DFT results

Task: estimate the DFT (r2SCAN) result for Sc substituting for Ca (next to 12 Al and 4 Ca) in Ca3YAl8 (space group P3m1) (1 in 9).
Answer: density of states N(E) averaged over approximately EF ± 0.4 eV 0.501 states/eV per atom

Task: estimate the hybrid DFT (HSE06) result for a neutral Y vacancy (next to 3 Mg, 12 Ni and 1 Y) in MgY3Ni8 (space group Cm) (36-atom cell).
Answer: density of states N(E) averaged over approximately EF ± 0.4 eV 0.563 states/eV per atom

Q: What does DFT (PBEsol) give for Ag substituting for Pt in Pt2Sn3 (space group P63/mmc) (8.33% Ag)?
A: The density of states N(E) averaged over approximately EF ± 0.4 eV is 0.317 states/eV per atom.

Task: estimate the vdW-DF-cx result for PdAu5 (space group No. 10).
Answer: density of states N(E) averaged over approximately EF ± 0.4 eV 0.291 states/eV per atom

Q: What does hybrid DFT (HSE06) give for a substitutional Li impurity at the Si site (Li_Si) (next to 8 Mo and 2 Si) in pentamolybdenum trisilicide (space group No. 15) (1-in-12 replacement)?
A: The density of states N(E) averaged over approximately EF ± 0.4 eV is 0.442 states/eV per atom.

Q: What does DFT (r2SCAN) give for Ni8InAu3Zn4 (space group Immm)?
A: The density of states N(E) averaged over approximately EF ± 0.4 eV is 0.629 states/eV per atom.

Q: What does DFT (PBEsol) give for a substitutional Re impurity at the Mn site (Re_Mn) in tetragonal MnRh2Sb (1-in-8 replacement) (remark: doubtful)?
A: The density of states N(E) averaged over approximately EF ± 0.4 eV is 0.539 states/eV per atom, the spin polarization around the Fermi energy is 16.20 %, the net spin magnetisation per cell is 28.41 μ_B and the maximum spin magnetic moment on a single atom is 3.689 μ_B.

Task: estimate the hybrid DFT (HSE06) result for Hf4Bi2SbP (space group P-3m1).
Answer: density of states N(E) averaged over approximately EF ± 0.4 eV 0.239 states/eV per atom

Task: estimate the SOGGA result for a substitutional As impurity at the P site (As_P) in Ti8C3P2N3 (space group No. 164) (As doping level: 12.5%).
Answer: density of states N(E) averaged over approximately EF ± 0.4 eV 0.345 states/eV per atom

Task: estimate the TASK result for Ti2Sn (space group No. 194).
Answer: density of states N(E) averaged over approximately EF ± 0.4 eV 0.664 states/eV per atom

Task: estimate the DFT (PBEsol) result for AgAu3In4Sn4 (space group No. 215) (remark: doubtful).
Answer: density of states N(E) averaged over approximately EF ± 0.4 eV 0.368 states/eV per atom

Task: estimate the HISS result for neutral interstitial C (C_i) in Mg2Ag3In (space group No. 65) (36-atom host supercell).
Answer: density of states N(E) averaged over approximately EF ± 0.4 eV 0.221 states/eV per atom

Task: estimate the DFT-LDA result for a substitutional Zn impurity at the In site (Zn_In) in Mg2InGa (space group No. 123) (Zn doping level: 8.33%) (remark: doubtful).
Answer: density of states N(E) averaged over approximately EF ± 0.4 eV 0.347 states/eV per atom

Q: What does HSE06+D3(BJ) give for V2CS2 (space group No. 164)?
A: The density of states N(E) averaged over approximately EF ± 0.4 eV is 0.261 states/eV per atom.

Q: What does rVV10 give for Co2HfSi2 (space group No. 139)?
A: The density of states N(E) averaged over approximately EF ± 0.4 eV is 0.553 states/eV per atom.

Q: What does LAK give for Mg3LaY2Ag3 (space group No. 38)?
A: The density of states N(E) averaged over approximately EF ± 0.4 eV is 0.784 states/eV per atom.

Q: What does hybrid DFT (HSE06) give for a substitutional Sb impurity (Sb_Ti) in α-titanium (space group No. 194) (1-in-36 replacement)?
A: The density of states N(E) averaged over approximately EF ± 0.4 eV is 0.710 states/eV per atom.

Q: What does r2SCAN+rVV10 give for Hf2TiC3 (space group No. 164)?
A: The density of states N(E) averaged over approximately EF ± 0.4 eV is 0.139 states/eV per atom.

Q: What does DFT (PBEsol) give for a substitutional N impurity at the O site (N_O) in CrSnO2 (space group No. 166) (1-in-14 replacement)?
A: The density of states N(E) averaged over approximately EF ± 0.4 eV is 0.300 states/eV per atom, the spin polarization around the Fermi energy is 62.78 % and the maximum spin magnetic moment on a single atom is 2.524 μ_B.

Q: What does r2SCAN-L give for Mg3Cu2Zn2P4 (space group P-3m1)?
A: The density of states N(E) averaged over approximately EF ± 0.4 eV is 0.055 states/eV per atom.

Q: What does DFT (r2SCAN) give for a substitutional Ga impurity at the Al site (Ga_Al) in V7Al (space group No. 166) (1-in-4 replacement)?
A: The density of states N(E) averaged over approximately EF ± 0.4 eV is 1.240 states/eV per atom.

Q: What does HSEsol give for a neutral vacancy on the O sublattice (V_O) (next to 2 Sb) in Ba3YSb2O9 (space group No. 164) (30-atom host supercell)?
A: The density of states N(E) averaged over approximately EF ± 0.4 eV is 0.055 states/eV per atom.

Q: What does hybrid DFT (HSE06) give for a substitutional Si impurity at the C site (Si_C) (site 1 of 2) in V3W4C2N5 (space group No. 156) (Si doping level: 25%)?
A: The density of states N(E) averaged over approximately EF ± 0.4 eV is 0.280 states/eV per atom.

Q: What does BEEF-vdW give for a substitutional Ag impurity at the Ti site (Ag_Ti) (site 2 of 3) in Ti3WAl2C2 (space group No. 156) (1-in-12 replacement)?
A: The density of states N(E) averaged over approximately EF ± 0.4 eV is 0.470 states/eV per atom.

Q: What does vdW-DF3-opt1 give for Hg substituting for Al in NiAs-type AlP (space group P63/mmc) (1 in 18)?
A: The density of states N(E) averaged over approximately EF ± 0.4 eV is 0.240 states/eV per atom.

Task: estimate the vdW-DF-cx result for a substitutional In impurity at the Al site (In_Al) in Pt3Al (space group No. 127) (1-in-8 replacement).
Answer: density of states N(E) averaged over approximately EF ± 0.4 eV 0.581 states/eV per atom

Task: estimate the DFT (PBEsol) result for a neutral vacancy on the Ni sublattice (V_Ni) (site 1 of 4) in MgNi9Ge2 (space group No. 123) (48-atom host supercell).
Answer: density of states N(E) averaged over approximately EF ± 0.4 eV 0.994 states/eV per atom, spin polarization around the Fermi energy -13.97 % and maximum spin magnetic moment on a single atom 0.270 μ_B

Q: What does optPBE-vdW give for B2 CoFe (space group Pm-3m)?
A: The density of states N(E) averaged over approximately EF ± 0.4 eV is 0.913 states/eV per atom, the spin polarization around the Fermi energy is -67.48 % and the maximum spin magnetic moment on a single atom is 2.670 μ_B.
Measurements on it find an ordered moment of 2.8 μB (for Fe, ordered alloy, approximate, neutron diffraction and magnetization).

Task: estimate the DFT (r2SCAN) result for a substitutional Al impurity at the Fe site (Al_Fe) in MgFeC2O6 (space group No. 148) (1-in-4 replacement).
Answer: density of states N(E) averaged over approximately EF ± 0.4 eV 0.110 states/eV per atom, spin polarization around the Fermi energy -99.98 %, net spin magnetisation per cell 11 μ_B and maximum spin magnetic moment on a single atom 3.351 μ_B

Task: estimate the DFT (r2SCAN) result for a neutral vacancy on the Al sublattice (V_Al) (next to 4 Al, 2 Ir and 8 Sc) in Sc4IrAl3 (space group No. 47) (32-atom host supercell).
Answer: density of states N(E) averaged over approximately EF ± 0.4 eV 0.420 states/eV per atom

Task: estimate the r2SCAN+rVV10 result for a neutral vacancy on the Si sublattice (V_Si) in Ti2SiGe3 (space group No. 21) (36-atom host supercell).
Answer: density of states N(E) averaged over approximately EF ± 0.4 eV 0.445 states/eV per atom

Task: estimate the vdW-DF3-opt1 result for a neutral Zn vacancy in Mg3Zn2Sn (space group P4/mmm) (54-atom cell) (remark: doubtful).
Answer: density of states N(E) averaged over approximately EF ± 0.4 eV 0.343 states/eV per atom